First-principles data

- trigonal CoNb2 (#164), -2% (0001) biaxial strain: SevenNet-0 (machine-learned potential) cell volume per atom 15.6 Å^3/atom